DFT results

When C on O's site in alpha-Al2O3 (R-3c) (net spin 0 μB at charge +4 and 1 μB at charge +3) is calculated with DD-r²SCAN (remark: it has rearranged away from the named sites; the same atoms are lower as another defect; an unsure charge correction), the total mass-weighted distortion ΔQ (+4/+3) is 1.96 amu^½ Å and the maximum displacement of any atom between the q = +4 and q = +3 geometries is 0.28 Å.
We ran HISS on Au on Ti's site in rutile TiO2 (P42/mnm) (net spin 1 μB at charge -2 and 0 μB at charge -3, in a metastable form at charge -2) (remark: depends on the cell's size; a lower state was found) and found that its total mass-weighted distortion ΔQ (-2/-3) is 1.89 amu^½ Å and its maximum displacement of any atom between the q = -2 and q = -3 geometries is 0.21 Å.
When a Si–vacancy defect pair (Si$_{\mathrm{As}}$–V$_{\mathrm{Ga}}$) in gallium arsenide (GaAs) (net magnetization 1 μB (q = -1), 0 μB (q = -2)) is calculated with HSE06 (remark: one charge is never the lowest (negative U)), the total mass-weighted distortion ΔQ (-1/-2) is 2.39 amu^½ Å and the maximum displacement of any atom between the q = -1 and q = -2 geometries is 0.10 Å.
We ran r²SCAN on an Al–Al defect pair (Al$_{\mathrm{Si}}$–Al$_{\mathrm{Si}}$) in 4H-silicon carbide (Si_k–Si_k site pair, M(q = 0) = 2 μ_B, M(q = -1) = 1 μ_B, with the q = -1 state metastable) (remark: the spin is unsure; a lower electronic state was found) and found that its total mass-weighted distortion ΔQ (0/-1) is 0.19 amu^½ Å and its maximum displacement of any atom between the q = 0 and q = -1 geometries is 0.01 Å.
We ran HSE06 on interstitial O near the Al$_2$SiO$_5$/GaN(0001) interface (0.4 Å into the amorphous Al2SiO5 from interface 2, the N face, (000-1), of GaN against Al2SiO5, bonded to 1 H + 1 N at charge 0, bonded to 2 Al at charge -2) (remark: one site in one model; includes a wider rearrangement of the stack; the defect moves or rebonds away from this site; this method missed its lab check; includes rebonding) and found that its mass-weighted distortion ΔQ (0/-2) is 17.4 amu^½ Å.
We ran HSE06 on a Sc–vacancy defect pair (Sc$_{\mathrm{Hf}}$–V$_{\mathrm{O}}$) in HZO (HfZrO$_4$) (Pc) (at an O site coordinated by 2 Hf and 1 Zr (mean distance 2.11 Å), magnetic moment 1 μB in charge state -2 and 0 μB in charge state -3, metastable configuration in charge state -2) (remark: the pair isn't bound at some charges) and found that its total mass-weighted distortion ΔQ (-2/-3) is 4.88 amu^½ Å and its maximum displacement of any atom between the q = -2 and q = -3 geometries is 0.48 Å.
We ran HSE06+D3(BJ) on interstitially incorporated H close to where an amorphous HfO$_2$ film meets a single layer of WSe$_2$ (at a depth of 0.3 Å inside the single-layer WSe$_2$ measured from interface 2, with 1 O bond(s) in the +1 charge state and 1 Se bond(s) in the -1 charge state) (remark: one site in one model; one charge is only metastable; includes a wider rearrangement of the stack; the defect moves or rebonds away from this site; its depth differs with its charge; this method missed its lab check; includes rebonding) and found that its mass-weighted distortion ΔQ (+1/-1) is 9.3 amu^½ Å.
When an O vacancy in the near-interface region of amorphous Al$_2$O$_3$ on a single WSe$_2$ layer (layer: amorphous Al$_2$O$_3$, distance from interface 2: 4.9 Å, bonded atoms: 3 Al) is calculated with HSE06+D3(BJ) (remark: one site in one model; one charge is only metastable; not converged with the cell's size; a lower structure may be missing; this method missed its lab check; includes rebonding), the mass-weighted distortion ΔQ (+2/+1) is 13.8 amu^½ Å.
We ran DD-r²SCAN on a Mg-vacancy complex (Mg$_{\mathrm{C}}$–V$_{\mathrm{C}}$) in carbon (C) (Fd$\bar{3}$m) (spin magnetic moments of 0 and 1 μB in charge states 0 and -1, respectively, metastable in charge state -1) (remark: may be a broken-symmetry spin state) and found that its total mass-weighted distortion ΔQ (0/-1) is 0.49 amu^½ Å and its maximum displacement of any atom between the q = 0 and q = -1 geometries is 0.06 Å.
We ran DD-r²SCAN on an In–Nb defect pair (In$_{\mathrm{Hf}}$–Nb$_{\mathrm{Hf}}$) in monoclinic hafnia (spin magnetic moments of 1 and 2 μB in charge states -1 and -2, respectively, metastable in charge state -1) (remark: the pair isn't bound at some charges) and found that its total mass-weighted distortion ΔQ (-1/-2) is 1.45 amu^½ Å and its maximum displacement of any atom between the q = -1 and q = -2 geometries is 0.11 Å.
When Ni on B's site in BN (F-43m) (net spin 2 μB at charge +1 and 3 μB at charge 0) is calculated with HISS, the total mass-weighted distortion ΔQ (+1/0) is 0.54 amu^½ Å and the maximum displacement of any atom between the q = +1 and q = 0 geometries is 0.05 Å.
We ran HISS on a Ti-on-Y substitution (Ti$_{\mathrm{Y}}$) in bixbyite yttria (6-coordinate Y site, mean Y–O bond length 2.28 Å, spin-only moments 0 μB (charge +1) and 1 μB (charge 0)) and found that its total mass-weighted distortion ΔQ (+1/0) is 1.65 amu^½ Å and its maximum displacement of any atom between the q = +1 and q = 0 geometries is 0.14 Å.
We ran DD-r²SCAN on N on O's site next to interstitial H in α-quartz SiO2 (P3221) (net spin 1 μB at charge -1 and 0 μB at charge -2, in a metastable form at charge -2) (remark: one charge is never the lowest (negative U); the pair isn't bound at some charges) and found that its total mass-weighted distortion ΔQ (-1/-2) is 5.60 amu^½ Å and its maximum displacement of any atom between the q = -1 and q = -2 geometries is 0.85 Å.
When Si on Ga's site next to a vacancy of In in InGaZnO4 (P2/m) (with its cations ordered, on the In site with 6 O neighbours at a mean 2.19 Å, net spin 2 μB at charge +2 and 1 μB at charge +1) is calculated with r²SCAN (remark: the same atoms are lower as another defect), the total mass-weighted distortion ΔQ (+2/+1) is 5.70 amu^½ Å and the maximum displacement of any atom between the q = +2 and q = +1 geometries is 1.04 Å.
When a Se–Ni defect pair (Se$_{\mathrm{Si}}$–Ni$_{\mathrm{i}}$) in silicon (Si) (net magnetization 0 μB (q = +2), 1 μB (q = +1)) is calculated with DD-r²SCAN, the total mass-weighted distortion ΔQ (+2/+1) is 1.23 amu^½ Å and the maximum displacement of any atom between the q = +2 and q = +1 geometries is 0.14 Å.
We ran HSE06 on Si interstitial defect near the interface between SiO$_2$ and the underlying Si$_3$N$_4$ (1.8 Å into the amorphous SiO2 from interface 1, bonded to 1 N + 2 O + 1 Si at charge +2, bonded to 2 O + 2 Si at charge 0) (remark: one site in one model; a metastable level; includes a wider rearrangement of the stack; the defect moves or rebonds away from this site; not converged with the cell's size; this method missed its lab check; includes rebonding) and found that its mass-weighted distortion ΔQ (+2/+1) is 23.9 amu^½ Å.
When a Ti-on-La substitution (Ti$_{\mathrm{La}}$) in hexagonal lanthana (spin magnetic moments of 1 and 0 μB in charge states 0 and -1, respectively, metastable in charge state -1) is calculated with r²SCAN, the total mass-weighted distortion ΔQ (0/-1) is 2.53 amu^½ Å and the maximum displacement of any atom between the q = 0 and q = -1 geometries is 0.14 Å.
We ran HISS on an Y-on-Ge substitution (Y$_{\mathrm{Ge}}$) in argutite (germania) (net magnetization 2 μB (q = +1), 1 μB (q = 0)) and found that its total mass-weighted distortion ΔQ (+1/0) is 2.79 amu^½ Å and its maximum displacement of any atom between the q = +1 and q = 0 geometries is 0.18 Å.
We ran r²SCAN on a P monovacancy (V$_{\mathrm{P}}$) in gallium phosphide (GaP) (net magnetization 1 μB (q = 0), 0 μB (q = -1)) (remark: one charge is never the lowest (negative U)) and found that its total mass-weighted distortion ΔQ (0/-1) is 8.45 amu^½ Å and its maximum displacement of any atom between the q = 0 and q = -1 geometries is 0.75 Å.
We ran HISS on a C–C defect pair (C$_{\mathrm{Si}}$–C$_{\mathrm{Si}}$) in beta-silicon nitride (spin magnetic moments of 1 and 0 μB in charge states +1 and 0, respectively, metastable in charge state +1) (remark: the pair isn't bound at some charges) and found that its total mass-weighted distortion ΔQ (+1/0) is 1.15 amu^½ Å and its maximum displacement of any atom between the q = +1 and q = 0 geometries is 0.12 Å.
We ran HSE06 on a vacancy of Zn in zinc-blende ZnS (F-43m) (net spin 0 μB at charge 0 and 1 μB at charge -1) (remark: one charge is never the lowest (negative U)) and found that its total mass-weighted distortion ΔQ (0/-1) is 10.08 amu^½ Å and its maximum displacement of any atom between the q = 0 and q = -1 geometries is 0.93 Å.
We ran DD-r²SCAN on a Sr-on-Zr substitution (Sr$_{\mathrm{Zr}}$) in monoclinic zirconium dioxide (P2$_1$/c) (spin magnetic moments of 0 and 1 μB in charge states 0 and -1, respectively, metastable in charge state -1) (remark: one charge is never the lowest (negative U)) and found that its total mass-weighted distortion ΔQ (0/-1) is 7.19 amu^½ Å and its maximum displacement of any atom between the q = 0 and q = -1 geometries is 1.38 Å.
We ran HISS on Ta in an interstitial position (Ta$_{\mathrm{i}}$) in gallium nitride (GaN) (spin magnetic moments of 1 and 0 μB in charge states +4 and +3, respectively, metastable in charge state +4) (remark: the same atoms are lower as another defect; an unsure charge correction) and found that its total mass-weighted distortion ΔQ (+4/+3) is 2.62 amu^½ Å and its maximum displacement of any atom between the q = +4 and q = +3 geometries is 0.14 Å.
When Al on N's site in wurtzite AlN (P63mc) (net spin 1 μB at charge +3 and 0 μB at charge +2, in a metastable form at charge +2) is calculated with HSE06 (remark: one charge is never the lowest (negative U)), the total mass-weighted distortion ΔQ (+3/+2) is 1.74 amu^½ Å and the maximum displacement of any atom between the q = +3 and q = +2 geometries is 0.16 Å.